Computed values

At the r²SCAN level, LaCu2F8 (C2) shows a number of 2p electrons per fluorine atom in filled states of 5.6 and a normalized first moment of the occupied F 2p projected density of states about EF of -3.77 eV.
According to r²SCAN, Mn3Ni12Ag (P4/mmm) has a number of 3d electrons per manganese atom in filled states of 5.7, a normalized first moment of the occupied Mn 3d projected density of states about EF of -2.53 eV, a number of 3d electrons per nickel atom in filled states of 8.8, a normalized first moment of the occupied Ni 3d projected density of states about EF of -2.03 eV, a number of 4d electrons per silver atom in filled states of 9.8 and a normalized first moment of the occupied Ag 4d projected density of states about EF of -5.50 eV.
According to r²SCAN, Nb3Ru4Ga (R-3m) has a number of 4p electrons per gallium atom in filled states of 2.3 and a normalized first moment of the occupied Ga 4p projected density of states about EF of -4.22 eV.
At the r²SCAN level, Pt4CuZn (P4/mmm) shows a number of 5d electrons per platinum atom in filled states of 9.1, a normalized first moment of the occupied Pt 5d projected density of states about EF of -3.11 eV, a number of 3d electrons per copper atom in filled states of 9.7, a normalized first moment of the occupied Cu 3d projected density of states about EF of -2.36 eV, a number of 3d electrons per zinc atom in filled states of 10 and a normalized first moment of the occupied Zn 3d projected density of states about EF of -7.24 eV.
At the r2SCAN+rVV10 level, Sr8Bi5Te (I-4) shows a number of 5p electrons per tellurium atom in filled states of 5.3 and a normalized first moment of the occupied Te 5p projected density of states about EF of -2.58 eV.
According to r²SCAN, Ni2AsTe (P-6m2) has a number of 5s electrons per tellurium atom in filled states of 1.8, a normalized first moment of the occupied Te 5s projected density of states about EF of -12.52 eV, a number of 5p electrons per tellurium atom in filled states of 4.2 and a normalized first moment of the occupied Te 5p projected density of states about EF of -4.67 eV.
According to r²SCAN, K2ZrSi3O9·H2O (P2_12_12_1) has a number of 3p electrons per silicon atom in filled states of 0.9, a centre of gravity of the occupied Si 3p states with respect to the top of the valence band of -3.89 eV, a number of 2p electrons per oxygen atom in filled states of 5.1 and a centre of gravity of the occupied O 2p states with respect to the top of the valence band of -2.17 eV.
According to r2SCAN+rVV10, Na2Ag2NpTe4 (C2/m) has a number of 4d electrons per silver atom in filled states of 9.9, a centre of gravity of the occupied Ag 4d states with respect to the top of the valence band of -4.33 eV, a number of 6d electrons per neptunium atom in filled states of 2.4, a number of 5f electrons per neptunium atom in filled states of 4.1, a centre of gravity of the occupied Np 5f states with respect to the top of the valence band of -1.30 eV and a number of 5s electrons per tellurium atom in filled states of 1.8.
According to r²SCAN, Ti6C4Bi (Cmcm) has a number of 6p electrons per bismuth atom in filled states of 3.7 and a normalized first moment of the occupied Bi 6p projected density of states about EF of -3.99 eV.
At the r²SCAN level, Li3Ca2NbO6 (C2/m) shows a number of 4d electrons per niobium atom in filled states of 2.6, a centre of gravity of the occupied Nb 4d states with respect to the top of the valence band of -3.13 eV, a number of 2p electrons per oxygen atom in filled states of 5.2 and a centre of gravity of the occupied O 2p states with respect to the top of the valence band of -1.51 eV.
At the r2SCAN+U level, Tl3Cd2MnF9 (P-3m1) shows a number of 6s electrons per thallium atom in filled states of 1.9, a centre of gravity of the occupied Tl 6s states with respect to the top of the valence band of -3.82 eV, a number of 6p electrons per thallium atom in filled states of 0.4, a centre of gravity of the occupied Tl 6p states with respect to the top of the valence band of -4.43 eV, a number of 4d electrons per cadmium atom in filled states of 9.9 and a centre of gravity of the occupied Cd 4d states with respect to the top of the valence band of -7.10 eV.
According to r²SCAN, Fr2HgF4 (I4/mmm) has a number of 5d electrons per mercury atom in filled states of 9.9, a centre of gravity of the occupied Hg 5d states with respect to the top of the valence band of -4.18 eV, a number of 2p electrons per fluorine atom in filled states of 5.8 and a centre of gravity of the occupied F 2p states with respect to the top of the valence band of -2.24 eV.
At the r²SCAN level, CeSi3N5 (P2_12_12_1) shows a number of 2p electrons per nitrogen atom in filled states of 4.5 and a centre of gravity of the occupied N 2p states with respect to the top of the valence band of -4.85 eV.
According to r²SCAN, Ba9Ge4O (I4/m) has a number of 5p electrons per barium atom in filled states of 5.9, a centre of gravity of the occupied Ba 5p states with respect to the top of the valence band of -13.92 eV, a number of 4s electrons per germanium atom in filled states of 1.7, a centre of gravity of the occupied Ge 4s states with respect to the top of the valence band of -6.98 eV, a number of 4p electrons per germanium atom in filled states of 4.2 and a centre of gravity of the occupied Ge 4p states with respect to the top of the valence band of -0.77 eV.
At the r2SCAN+rVV10 level, SnBi2As3 (I4/mmm) shows a number of 5s electrons per tin atom in filled states of 1.6, a normalized first moment of the occupied Sn 5s projected density of states about EF of -6.76 eV, a number of 5p electrons per tin atom in filled states of 2.1, a number of 6s electrons per bismuth atom in filled states of 1.9, a normalized first moment of the occupied Bi 6s projected density of states about EF of -10.91 eV and a number of 6p electrons per bismuth atom in filled states of 2.6.
At the r²SCAN level, ScCo2AlC (Cmcm) shows a number of 2p electrons per carbon atom in filled states of 3.3 and a normalized first moment of the occupied C 2p projected density of states about EF of -4.21 eV.
At the r²SCAN level, ScRuAs (P-62m) shows a number of 4p electrons per arsenic atom in filled states of 3.7 and a normalized first moment of the occupied As 4p projected density of states about EF of -4.58 eV.
At the r²SCAN level, SrRuSbO6 (P312) shows a number of 2p electrons per oxygen atom in filled states of 5.0 and a centre of gravity of the occupied O 2p states with respect to the top of the valence band of -2.75 eV.
At the r²SCAN level, HfPdCuZn (F-43m) shows a number of 5d electrons per hafnium atom in filled states of 3.3, a normalized first moment of the occupied Hf 5d projected density of states about EF of -2.66 eV, a number of 4d electrons per palladium atom in filled states of 9.2, a normalized first moment of the occupied Pd 4d projected density of states about EF of -3.83 eV, a number of 3d electrons per copper atom in filled states of 9.7 and a normalized first moment of the occupied Cu 3d projected density of states about EF of -3.43 eV.
At the r2SCAN+U level, NdVO3 (P-1) shows a number of 5d electrons per neodymium atom in filled states of 1.2, a centre of gravity of the occupied Nd 5d states with respect to the top of the valence band of -4.66 eV, a number of 3d electrons per vanadium atom in filled states of 3.1, a centre of gravity of the occupied V 3d states with respect to the top of the valence band of -2.48 eV, a number of 2p electrons per oxygen atom in filled states of 5.0 and a centre of gravity of the occupied O 2p states with respect to the top of the valence band of -4.16 eV.
According to r²SCAN, Ca2Os2Ge2C (C2/m) has a number of 5d electrons per osmium atom in filled states of 7.1, a normalized first moment of the occupied Os 5d projected density of states about EF of -3.03 eV, a number of 4s electrons per germanium atom in filled states of 1.5, a normalized first moment of the occupied Ge 4s projected density of states about EF of -9.08 eV, a number of 4p electrons per germanium atom in filled states of 3.2 and a normalized first moment of the occupied Ge 4p projected density of states about EF of -3.32 eV.
At the r²SCAN level, In2NpSbO8 (Cmmm) shows a number of 2p electrons per oxygen atom in filled states of 4.8 and a centre of gravity of the occupied O 2p states with respect to the top of the valence band of -3.33 eV.
At the r2SCAN+rVV10 level, YInGa2Br6 (R3) shows a number of 4p electrons per gallium atom in filled states of 0.9, a number of 4p electrons per bromine atom in filled states of 5.3 and a centre of gravity of the occupied Br 4p states with respect to the top of the valence band of -2.57 eV.
According to r²SCAN, Y2Ni2In3 (C2/m) has a number of 5p electrons per indium atom in filled states of 2.4 and a normalized first moment of the occupied In 5p projected density of states about EF of -2.90 eV.
According to r2SCAN+rVV10, AgAu2GeTe4 (I-42m) has a number of 4p electrons per germanium atom in filled states of 2.4, a number of 5s electrons per tellurium atom in filled states of 1.8, a normalized first moment of the occupied Te 5s projected density of states about EF of -11.64 eV, a number of 5p electrons per tellurium atom in filled states of 4.4 and a normalized first moment of the occupied Te 5p projected density of states about EF of -3.15 eV.
At the r²SCAN level, CdPdRh2O6 (Cmmm) shows a number of 4d electrons per cadmium atom in filled states of 9.9, a normalized first moment of the occupied Cd 4d projected density of states about EF of -7.44 eV, a number of 4d electrons per palladium atom in filled states of 8.4, a normalized first moment of the occupied Pd 4d projected density of states about EF of -2.58 eV, a number of 4d electrons per rhodium atom in filled states of 7.0 and a normalized first moment of the occupied Rh 4d projected density of states about EF of -2.99 eV.
At the r²SCAN level, Hf2CrIn (P4/mmm) shows a number of 5p electrons per indium atom in filled states of 2.4 and a normalized first moment of the occupied In 5p projected density of states about EF of -2.94 eV.
At the r²SCAN level, Ti3MnRu2Al3 (P-62m) shows a number of 3d electrons per titanium atom in filled states of 2.9, a normalized first moment of the occupied Ti 3d projected density of states about EF of -1.84 eV, a number of 3d electrons per manganese atom in filled states of 6.0, a normalized first moment of the occupied Mn 3d projected density of states about EF of -1.47 eV, a number of 4d electrons per ruthenium atom in filled states of 7.6 and a normalized first moment of the occupied Ru 4d projected density of states about EF of -2.28 eV.
According to r²SCAN, La3Ni3Bi4 (I-43d) has a number of 6s electrons per bismuth atom in filled states of 1.7, a normalized first moment of the occupied Bi 6s projected density of states about EF of -10.72 eV, a number of 6p electrons per bismuth atom in filled states of 3.5 and a normalized first moment of the occupied Bi 6p projected density of states about EF of -2.44 eV.
According to r2SCAN+rVV10, TlIn5I6 (C2/m) has a number of 6s electrons per thallium atom in filled states of 2.0, a centre of gravity of the occupied Tl 6s states with respect to the top of the valence band of -5.14 eV, a number of 6p electrons per thallium atom in filled states of 1.0, a number of 5s electrons per indium atom in filled states of 1.9, a centre of gravity of the occupied In 5s states with respect to the top of the valence band of -3.41 eV and a number of 5p electrons per indium atom in filled states of 1.0.
According to r²SCAN, MoCrNiRh (Pmmm) has a number of 4d electrons per rhodium atom in filled states of 8.2 and a normalized first moment of the occupied Rh 4d projected density of states about EF of -3.38 eV.
At the r²SCAN level, LaNiAl2 (Cmcm) shows a number of 5d electrons per lanthanum atom in filled states of 2.3, a normalized first moment of the occupied La 5d projected density of states about EF of -1.93 eV, a number of 4f electrons per lanthanum atom in filled states of 0.2, a normalized first moment of the occupied La 4f projected density of states about EF of -1.43 eV, a number of 3d electrons per nickel atom in filled states of 8.9 and a normalized first moment of the occupied Ni 3d projected density of states about EF of -2.08 eV.